Relaxed structures from a DFT study of In on Si's site near the interface of amorphous SiO2 on amorphous InGaZnO4 (model 2)

They can include metastable forms and reference structures, such as a clean host or a free molecule. Learned potentials proposed many of the starting structures, and made any amorphous part.

A periodic cell (Ga20In21O150Si34Zn20, charge +1), relaxed in HSE06:
245
Lattice="11 0 0 0 11 0 0 0 26.7144" pbc="T T T"
O 6.989 1.44 0.142
In 8.413 5.741 0.093
In 0.009 9.068 0.062
O 3.533 9.078 0.107
Zn 9.046 1.173 0.191
O 7.255 3.934 0.53
Zn 10.752 3.526 0.584
O 6.761 6.903 0.749
Zn 5.89 0.138 0.91
O 6.79 9.457 0.926
O 9.76 10.576 0.992
Ga 2.562 10.552 1.069
Zn 2.682 7.585 1.184
O 9.774 7.862 1.31
O 9.541 2.431 1.75
Zn 2.375 2.595 1.687
O 3.986 6.29 1.699
O 4.244 0.048 1.773
O 1.472 9.202 1.779
O 1.022 4.097 2.002
O 1.658 0.887 2.125
O 9.091 5.347 2.081
In 8.507 9.251 2.246
Zn 10.724 6.586 2.347
Zn 10.586 0.766 2.402
In 7.913 3.444 2.573
In 5.749 6.683 2.58
O 1.507 6.865 2.929
O 3.52 3.366 2.971
In 2.856 5.287 3.163
O 6.62 2.042 3.374
Ga 4.563 10.288 3.446
O 7.477 7.665 3.456
O 8.923 10.818 3.539
O 6.766 5.096 3.632
Ga 1.65 8.622 3.604
O 3.538 8.784 3.719
In 0.071 3.637 3.774
Ga 8.5 6.007 3.809
O 6.349 10.212 3.784
Zn 4.82 2.419 3.995
Zn 1.922 0.85 4.223
O 0.16 1.666 4.195
Ga 7.367 0.683 4.402
O 9.16 4.083 4.378
O 4.433 6.279 4.422
O 10.069 6.744 4.419
O 3.866 0.648 4.481
O 0.93 10.032 4.59
Zn 10.095 0.156 5.108
O 1.531 4.673 5.057
Zn 6.877 8.709 5.112
Ga 5.74 5.169 5.304
Ga 3.705 7.731 5.451
O 1.779 7.806 5.544
O 8.614 1.371 5.634
O 4.582 3.672 5.585
O 5.009 9.026 5.974
Ga 2.768 3.637 6.071
In 0.256 6.359 6.088
O 6.621 6.755 6.131
O 6.152 0.99 6.241
O 2.326 1.84 6.222
O 8.248 9.618 6.166
In 9 3.27 6.377
O 7.049 4.261 6.4
Ga 1.087 9.511 6.433
In 4.309 0.07 6.483
O 10.977 -0.001 6.885
O 9.539 5.346 7.102
O 3.928 6.727 7.067
Zn 6.123 2.724 7.222
Zn 7.838 0.414 7.264
Ga 0.862 1.529 7.349
Ga 7.723 5.831 7.308
O 2.675 9.928 7.253
O 10.836 3.046 7.38
Zn 5.537 7.774 7.49
O 10.87 8.37 7.459
Ga 9.061 8.879 7.588
O 2.797 4.112 7.837
O 8.003 2.296 8.131
O 1.042 6.132 8.183
Ga 2.924 5.915 8.332
O 8.21 7.434 8.332
O 4.397 0.646 8.568
Zn 10.889 4.568 8.591
Zn 3.308 2.508 8.82
O 8.377 10.135 8.847
O 1.623 1.474 9.026
O 5.41 3.1 8.985
O 5.387 8.791 9.047
O 7.103 5.351 9.062
In 3.508 9.747 9.145
Ga 0.611 7.851 9.234
O 2.512 7.82 9.618
Ga 8.541 2.745 9.806
Ga 8.649 6.241 9.809
Ga 5.587 4.689 9.885
O 4.014 5.694 9.86
O 9.923 1.597 10.131
O 9.418 4.442 10.136
O 0.395 9.575 10.106
Zn 9.806 10.676 10.079
In 7.038 9.059 10.212
In 5.279 1.382 10.349
O 10.277 7.098 10.252
Ga 0.662 2.076 10.436
O 3.686 2.664 10.801
O 1.056 3.869 10.799
O 3.412 10.611 11.031
O 7.323 2.14 11.14
Ga 3.536 7.114 11.135
O 7.815 7.27 11.134
O 6.061 10.654 11.287
Ga 2.77 3.997 11.577
O 5.909 4.755 11.728
O 8.713 9.926 11.694
O 5.176 7.821 11.805
In 1.504 10.153 11.755
Zn 10.617 4.732 11.873
O 0.808 1.131 11.979
In 9.618 8 12.222
O 2.888 5.744 12.273
O 2.647 8.367 12.388
In 7.555 0.429 12.537
In 4.421 9.638 12.583
Zn 6.828 3.363 12.682
In 6.561 6.474 12.682
O 10.711 6.351 12.853
Zn 1.402 7.08 13.242
O 2.752 3.408 13.338
O 0.199 9.105 13.314
O 10.531 3.443 13.542
O 6.287 1.74 13.632
O 8.082 4.475 13.637
O 8.041 7.554 13.72
In 1.229 2.001 13.764
O 2.097 10.825 13.83
O 5.462 10.404 14.119
In 3.445 5.053 14.286
O 5.287 6.129 14.435
O 8.866 1.157 14.501
Si 9.306 3.883 14.495
Si 0.974 9.906 14.517
Si 5.494 0.87 14.805
O 4.043 1.556 15.066
O 2.167 6.474 15.072
O 8.622 9.632 15.058
O 8.727 2.392 15.229
Si 8.137 8.091 15.234
O 10.957 10.92 15.254
O 1.534 8.916 15.64
Si 9.401 10.927 15.617
O 1.62 2.537 15.655
O 4.087 8.139 15.678
Si 5.319 7.1 15.771
O 9.625 4.723 15.854
O 6.676 7.926 15.906
Si 2.545 7.744 16.027
Si 3.124 2.368 16.106
O 9.194 7.294 16.144
O 6.242 0.829 16.209
O 3.873 3.904 16.233
Si 9.375 5.905 16.963
O 5.043 6.101 17.011
O 9.091 0.294 17.1
In 7.668 1.711 17.216
Si 4.763 4.581 17.462
O 3.14 1.761 17.58
O 6.171 3.79 17.605
O 2.43 7.494 17.591
O 8.036 5.582 17.822
O 10.532 6.149 18.06
O 0.771 0.621 18.378
O 8.455 3.018 18.445
Si 7.468 4.258 18.559
Si 2.025 1.624 18.738
O 4.037 4.519 18.875
O 1.416 3.059 19.158
Si 2.524 7.818 19.169
O 9.919 9.612 19.267
O 2.949 9.333 19.5
Si 10.863 10.923 19.54
Si 10.801 6.435 19.649
O 3.662 6.906 19.814
O 1.117 7.355 19.788
O 2.921 0.967 19.914
O 7 4.5 20.055
Si 3.759 5.372 20.244
O 9.909 1.012 20.28
O 10.963 4.969 20.335
O 9.662 7.304 20.419
Si 1.147 3.876 20.532
Si 2.557 10.522 20.538
Si 9.297 8.873 20.612
O 0.962 10.459 20.651
O 2.452 4.742 20.91
O 7.704 8.955 20.954
O 4.92 5.35 21.323
Si 6.356 4.683 21.522
Si 9.395 0.506 21.74
O 0.924 2.771 21.685
O 7.773 0.469 21.794
O 9.815 9.894 21.822
O 3.208 10.459 21.983
O 6.057 3.269 22.25
Si 7.248 9.959 22.179
O 7.286 5.671 22.34
O 5.657 9.84 22.257
O 10.021 1.446 22.884
Si 4.449 10.615 22.982
Si 0.426 2.227 23.115
O 4.955 1.117 23.278
O 9.589 5.028 23.389
O 8.907 7.463 23.419
Si 5.399 2.632 23.57
Si 8.28 5.973 23.563
O 7.832 9.749 23.685
O 1.374 1.227 23.983
O 4.035 3.362 24.123
O 0.422 3.476 24.119
O 0.949 5.994 24.246
Si 8.891 8.744 24.402
O 3.987 9.962 24.373
Si 10.772 4.896 24.454
O 6.514 2.805 24.744
O 3.206 7.407 24.742
O 10.305 9.297 24.866
O 7.573 5.714 24.958
Si 2.075 6.399 25.334
Si 4.025 8.679 25.344
O 5.59 8.286 25.469
Si 1.23 1.303 25.609
Si 3.51 3.549 25.64
O 2.824 4.997 25.825
O 8.179 8.261 25.801
O 10.245 4.904 26.009
O 10.816 1.86 26.164
O 2.401 2.416 26.178
O 1.571 10.858 26.234
Si 6.387 2.898 26.359
Si 6.758 8.241 26.548
O 4.783 3.192 26.623
O 1.328 7.158 26.55

A periodic cell (Ga40In41O300Si69Zn40, charge +1), relaxed in HSE06:
490
Lattice="11 11 0 -11 11 0 0 0 26.7144" pbc="T T T"
In -2.648 5.691 0.031
O -7.465 9.073 0.119
In 0.003 9.055 0.085
O 3.535 9.064 0.137
O 6.975 12.405 0.106
In -2.592 16.731 0.134
In 0.011 20.049 0.083
Zn 9.039 12.147 0.187
Zn -1.974 12.167 0.233
O -4.029 12.428 0.184
O -3.754 3.895 0.505
Zn -0.278 3.518 0.596
Zn -0.26 14.514 0.632
O -3.756 14.923 0.573
O -4.269 6.867 0.739
O 6.756 6.896 0.769
O -4.179 9.438 0.918
O 6.79 9.449 0.943
Zn -5.113 11.102 0.938
Zn 5.885 11.129 0.932
O -1.246 10.57 1.01
O 9.76 10.556 0.992
Ga -8.442 10.548 1.091
Ga 2.558 10.534 1.108
Zn 2.683 7.57 1.22
Zn 2.687 18.585 1.213
O -1.229 18.841 1.331
O -1.207 7.879 1.36
O -1.484 2.403 1.736
Zn 2.351 2.596 1.705
O 3.991 6.275 1.727
Zn 2.367 13.578 1.73
O 3.983 17.279 1.708
O 1.474 9.184 1.812
O -6.757 11.029 1.802
O 4.241 11.038 1.799
O -1.475 13.415 1.783
O 1.472 20.195 1.801
O 0.994 4.091 2.01
O -1.938 5.343 2.045
O 1.013 15.08 2.045
O -9.351 11.881 2.14
O -1.912 16.329 2.116
O 1.653 11.869 2.161
Zn -0.267 6.548 2.329
In -2.484 9.246 2.281
In 8.509 9.239 2.259
Zn -0.431 0.762 2.418
Zn -0.421 11.755 2.437
Zn -0.277 17.568 2.375
In -3.087 3.439 2.571
In -5.253 6.67 2.593
In 5.754 6.67 2.606
In -3.093 14.43 2.618
O 1.509 17.856 2.943
O 1.511 6.844 2.95
O -7.5 14.355 2.993
O 3.538 14.362 2.974
In 2.87 5.283 3.209
In 2.859 16.277 3.182
O -4.391 13.037 3.42
O 6.621 13.03 3.37
O 7.483 7.647 3.469
O -3.525 7.66 3.464
Ga -6.436 10.282 3.484
Ga 4.564 10.278 3.472
O 8.935 10.821 3.528
O -4.228 5.086 3.635
Ga 1.643 8.604 3.634
O -2.077 10.816 3.571
Ga 1.65 19.61 3.63
O -7.46 8.776 3.727
O 3.537 8.776 3.746
O -4.236 16.083 3.664
In 0.095 3.635 3.81
Ga -2.494 6 3.792
O -4.645 10.207 3.801
O 6.357 10.203 3.784
In 0.074 14.629 3.828
Ga -2.499 16.99 3.843
Zn -6.197 13.416 4.027
Zn 4.825 13.412 4.014
O 0.166 1.661 4.217
Zn -9.082 11.839 4.24
O 0.158 12.654 4.226
Zn 1.923 11.838 4.267
O -1.833 4.067 4.362
O 4.443 6.276 4.447
O -0.92 6.717 4.411
Ga -3.642 11.678 4.448
Ga 7.375 11.675 4.399
O -1.845 15.069 4.417
O 4.448 17.276 4.418
O -0.923 17.721 4.439
O -7.145 11.642 4.509
O 3.874 11.638 4.509
O 0.934 10.021 4.62
O 0.925 21.025 4.61
O 1.542 4.664 5.094
Zn -4.114 8.701 5.142
Zn 6.881 8.695 5.115
Zn -0.909 11.144 5.146
Zn 10.098 11.123 5.129
O 1.546 15.669 5.074
Ga -5.261 16.154 5.338
Ga 5.748 16.168 5.318
Ga -7.282 7.727 5.458
Ga 3.71 7.731 5.475
O 1.792 18.801 5.549
O 1.779 7.796 5.562
O 8.628 12.359 5.628
O -6.436 14.672 5.606
O 4.589 14.672 5.591
O -2.39 12.357 5.676
O -5.988 9.028 5.986
O 5.031 9.016 5.988
Ga 2.766 3.632 6.135
In 0.255 6.364 6.108
O -4.364 6.747 6.138
O 8.311 9.575 6.089
Ga 2.782 14.644 6.104
In 0.258 17.353 6.113
O 6.628 6.734 6.155
O -2.746 9.611 6.208
O 6.174 11.979 6.244
O 2.334 12.844 6.234
O -4.853 11.979 6.28
O -8.654 12.829 6.289
In -1.972 3.26 6.369
O -3.932 4.252 6.394
In -2.008 14.255 6.423
O -3.963 15.236 6.434
Ga 1.098 9.505 6.469
In -6.707 11.083 6.527
In 4.331 11.057 6.51
Ga 1.095 20.502 6.454
O -0.008 10.994 6.908
O 10.992 10.993 6.917
O 3.955 17.691 7.039
O -1.435 5.329 7.081
O 3.927 6.726 7.081
O -1.472 16.333 7.136
Zn 6.157 13.715 7.232
Ga -3.253 5.816 7.309
O -8.32 9.916 7.278
O 2.7 9.903 7.278
Zn -3.164 11.392 7.316
Zn 7.862 11.412 7.256
Zn -4.872 13.706 7.287
Ga -3.281 16.812 7.342
Ga 0.876 1.514 7.412
O -0.142 3.036 7.394
Ga 0.875 12.524 7.367
O -0.156 14.036 7.39
O -0.13 19.338 7.435
Zn -5.457 7.761 7.5
Zn 5.544 7.756 7.51
O -0.119 8.372 7.496
Ga -1.935 8.875 7.641
Ga -1.944 19.846 7.551
O 2.805 4.121 7.896
O 2.807 15.121 7.864
O 8.058 13.303 8.114
O 1.057 6.136 8.216
O -3.002 13.269 8.176
O 1.04 17.099 8.16
O -2.767 7.399 8.327
Ga 2.94 16.948 8.344
Ga 2.942 5.935 8.378
O -2.802 18.439 8.372
Zn -0.094 4.567 8.594
O 4.429 11.62 8.585
O -6.623 11.651 8.61
Zn -0.084 15.536 8.623
O 8.386 10.152 8.747
Zn 3.335 13.505 8.826
O -2.63 10.101 8.91
Zn -7.702 13.52 8.901
O 1.654 12.456 9.03
O -5.599 14.102 9.038
O 5.413 14.082 8.971
O -3.854 5.314 9.063
O -5.613 8.762 9.061
O 5.421 8.764 9.071
O -9.39 12.488 9.106
O -3.863 16.306 9.083
In -7.489 9.724 9.179
In 3.55 9.733 9.179
Ga 0.639 18.821 9.211
Ga 0.621 7.852 9.28
O 2.542 18.743 9.532
O 2.527 7.825 9.661
Ga -2.403 2.741 9.789
Ga -2.344 6.245 9.825
O 4.083 16.711 9.829
Ga -2.315 17.186 9.827
O 4.093 5.763 9.861
Ga -2.453 13.697 9.86
Ga -5.388 15.693 9.941
Ga 5.619 15.665 9.881
Zn 9.849 10.616 9.96
O 0.481 20.582 10.01
O -1.539 4.437 10.122
O -1.056 12.555 10.132
O -1.068 1.544 10.221
In 7.103 8.99 10.201
O 0.392 9.558 10.184
Zn -1.226 10.639 10.188
O -1.556 15.393 10.161
O -0.689 18.071 10.232
O -0.724 7.094 10.273
In -4.017 9.048 10.299
In -5.718 12.385 10.392
In 5.308 12.37 10.378
Ga 0.681 13.02 10.447
Ga 0.667 2.032 10.557
O 3.701 13.625 10.797
O 1.065 14.815 10.817
O 1.036 3.827 10.911
O -7.3 13.677 10.883
O -7.599 10.549 11.063
O 3.481 10.598 11.072
O 7.341 13.174 11.068
Ga 3.602 18.065 11.121
Ga 3.603 7.121 11.179
O -3.173 7.264 11.163
O -3.663 13.125 11.2
O -3.156 18.155 11.168
O 6.128 10.638 11.283
O -4.963 10.667 11.284
O 8.743 9.757 11.466
Ga 2.778 14.924 11.601
Ga 2.735 3.948 11.697
In -9.517 10.115 11.74
O 5.889 15.751 11.711
O -2.323 9.911 11.785
In 1.573 10.124 11.792
O -5.059 15.761 11.777
Zn -0.42 4.768 11.887
O -5.809 7.844 11.878
O 5.244 7.838 11.856
Zn -0.386 15.652 11.899
O 0.838 12.087 11.995
O 0.897 1.123 12.132
In -1.37 18.948 12.212
O 2.959 5.724 12.294
In -1.377 8.012 12.278
O 2.924 16.671 12.251
O 2.582 19.229 12.255
O 2.729 8.369 12.434
In 7.708 11.443 12.358
In 4.534 9.673 12.64
In -4.379 6.431 12.719
In -6.743 9.586 12.74
In -3.573 11.356 12.66
Zn -4.107 14.379 12.708
Zn 6.859 14.385 12.665
In -4.391 17.475 12.745
O -0.237 6.385 12.848
O -0.305 17.282 12.855
Zn 1.401 17.987 13.181
Zn 1.44 7.116 13.27
O 0.216 20.075 13.279
O 0.274 9.082 13.38
O 6.204 12.77 13.448
O 2.771 14.352 13.361
O 2.595 3.454 13.47
O -2.98 4.743 13.488
O -0.678 3.544 13.588
O -0.452 14.373 13.575
O -4.728 12.838 13.717
O -2.865 15.481 13.708
O -2.903 7.541 13.805
O -8.605 10.413 13.795
In 1.254 12.956 13.79
O -2.92 18.62 13.762
In 0.9 2.174 13.883
O 2.153 10.837 13.866
O 8.977 11.672 13.854
O -5.435 10.483 14.037
O 5.519 10.441 14.236
In 3.472 5.082 14.316
In 3.448 16.041 14.262
O -5.753 6.179 14.395
Si -1.869 4.154 14.535
O 5.329 6.134 14.483
O -2.155 12.121 14.511
Si -1.66 14.823 14.544
Si 1.075 20.814 14.476
Si 1.037 9.918 14.563
Si 5.621 11.971 14.746
Si -5.532 11.913 14.823
O -10.859 11.03 15.03
O 2.219 6.531 15.09
O -2.353 9.647 15.06
O -7.02 12.518 15.07
O 2.128 17.433 15.081
Si 9.5 10.953 15.166
O 4.188 12.559 15.227
O -2.296 13.347 15.245
Si -2.941 8.153 15.289
O -0.01 10.936 15.261
Si -2.752 19.019 15.32
O -2.678 3.034 15.377
O 8.912 9.474 15.377
O -7.04 8.196 15.552
Si -1.566 10.926 15.623
O 1.555 2.525 15.737
O -1.254 5.135 15.691
Si -5.768 7.2 15.68
O 1.619 8.975 15.716
O 1.673 13.458 15.681
O 1.364 19.836 15.719
Si 5.39 7.089 15.831
O -4.479 8.126 15.781
O 4.167 8.145 15.764
O 6.767 7.88 15.979
O 6.614 12.17 16.026
O -1.296 15.555 15.951
Si 2.469 18.717 16.031
Si 2.611 7.773 16.071
Si -7.918 13.364 16.104
Si 3.179 13.395 16.148
O 3.867 3.89 16.24
O 3.854 14.975 16.17
O -1.756 18.079 16.15
O -4.833 11.819 16.252
O -2.111 7.417 16.448
O 9.17 11.793 16.495
Si 7.996 12.893 16.465
O -5.968 6.218 16.944
Si -1.673 5.963 17.021
O 5.085 6.064 17.047
Si -1.577 16.752 17.031
O -1.885 11.282 17.108
In -3.357 12.645 17.227
Si 4.618 15.74 17.433
Si -6.243 15.552 17.484
O 2.457 7.472 17.625
O -7.876 12.782 17.593
O 2.54 18.499 17.611
O 3.175 12.897 17.665
O -4.856 14.73 17.656
O -2.861 5.205 17.82
O 5.9 14.905 17.846
O 8.011 13.531 17.945
O -2.932 16.457 17.872
O -0.514 6.244 18.107
O -0.443 17.03 18.146
O -10.262 11.665 18.392
O 0.79 11.701 18.425
Si -3.605 3.92 18.467
O -2.604 13.896 18.532
Si -3.553 15.165 18.613
Si -9.005 12.668 18.74
O 3.614 15.815 18.663
Si 2.055 12.689 18.803
O 4.016 4.523 18.895
O 1.382 3.101 19.165
Si 2.541 7.821 19.196
Si 2.554 18.881 19.183
O -1.073 9.672 19.301
O 1.445 14.103 19.283
O -1.125 20.682 19.258
O 2.961 9.343 19.502
O -8.023 9.411 19.457
Si -0.12 10.979 19.572
Si 10.856 10.959 19.565
Si -0.202 6.48 19.688
Si -0.15 17.466 19.693
O 1.1 18.476 19.728
O 1.133 7.373 19.823
O 3.676 6.916 19.859
O -8.118 12.031 19.936
O 2.948 11.976 19.952
O 3.613 18.013 20.016
O -3.612 3.948 20.075
O -4.009 15.454 20.103
Si 3.783 16.427 20.161
Si 3.758 5.374 20.268
O -1.068 12.054 20.342
O 9.926 12.057 20.323
O -0.046 5.003 20.356
O -1.319 18.341 20.417
O -1.319 7.359 20.474
Si 2.572 10.525 20.548
Si -8.438 10.564 20.526
O 0.142 16.08 20.494
Si 1.133 3.904 20.552
Si -1.685 8.926 20.644
O -10.032 10.454 20.644
Si -1.709 19.907 20.604
O 0.977 10.476 20.666
Si 1.278 14.93 20.662
O 5.25 16.239 20.722
O 2.444 4.757 20.935
O -3.28 9.01 20.975
O 7.704 8.97 20.972
O 2.659 15.695 21.045
Si 6.512 15.474 21.339
O 4.915 5.33 21.351
Si -4.655 15.654 21.562
O 0.911 2.794 21.703
O 9.821 9.916 21.819
Si -1.585 11.538 21.794
O 7.775 11.482 21.839
Si 9.394 11.528 21.767
O 0.998 13.819 21.794
O -1.166 9.927 21.868
O -3.206 11.498 21.877
O 3.208 10.414 21.998
O -7.771 10.483 21.964
O -3.648 5.512 22.21
Si -3.735 9.98 22.226
Si 7.255 9.966 22.205
O 5.922 14.258 22.22
O 5.667 9.838 22.3
O -5.326 9.855 22.291
O -4.961 14.244 22.291
O -3.717 16.634 22.38
O -0.976 1.458 22.92
O -0.955 12.48 22.934
Si -6.557 10.609 22.998
Si 4.436 10.594 23.006
Si 0.434 2.237 23.137
Si 0.455 13.242 23.188
O -6.059 12.102 23.345
O 4.9 12.106 23.301
O -1.38 5.01 23.369
O -2.173 7.415 23.37
O -1.412 15.998 23.44
O -2.098 18.435 23.442
Si -2.739 5.894 23.486
Si -5.611 13.619 23.618
Si 5.334 13.627 23.567
Si -2.723 16.946 23.601
O -3.156 9.723 23.727
O 7.854 9.737 23.701
O -9.617 12.227 23.996
O 1.382 12.214 24.043
O 0.45 3.479 24.149
O 3.979 14.351 24.146
O -6.973 14.36 24.16
O 0.438 14.471 24.214
O 0.947 5.999 24.274
O 0.942 16.991 24.284
Si -2.12 8.663 24.4
O -7.053 9.922 24.359
O 3.973 9.943 24.397
Si -2.102 19.721 24.42
Si -0.224 4.894 24.463
Si -0.23 15.891 24.51
O 6.474 13.793 24.717
O 3.206 7.391 24.776
O -4.495 13.797 24.788
O 3.219 18.371 24.776
O -3.467 5.624 24.87
O -0.695 9.178 24.872
O -0.681 20.258 24.879
O -3.429 16.697 24.996
Si 2.07 6.391 25.369
Si -6.98 8.664 25.357
Si 4.022 8.666 25.373
Si 2.073 17.383 25.372
O -5.406 8.301 25.473
O 5.589 8.278 25.488
Si 1.228 1.295 25.624
Si 3.5 3.542 25.675
Si 1.22 12.285 25.666
Si 3.486 14.528 25.674
O -2.823 8.147 25.797
O 8.179 8.251 25.82
O 2.812 4.988 25.86
O 2.801 15.975 25.871
O -0.783 4.896 26.007
O -0.756 15.907 26.064
O -0.191 1.85 26.166
O 2.393 2.406 26.204
O -9.427 10.852 26.249
O -0.194 12.844 26.212
O 2.391 13.392 26.235
O 1.551 10.831 26.276
Si 6.372 13.864 26.335
Si -4.625 13.888 26.404
O 1.325 7.143 26.588
Si -4.241 8.215 26.555
Si 6.759 8.233 26.567
O 4.775 14.164 26.628
O 1.33 18.155 26.58
O -6.23 14.185 26.661
